First-principles data

H loss from hfac* to give CF$_3$C(O)CC(CF$_3$)O* and H* on the (100) surface of rhodium, hfac: hexafluoroacetylacetonate by RPBE//rev-vdW-DF2 => forward activation barrier from the adsorbed reactant 0.66 eV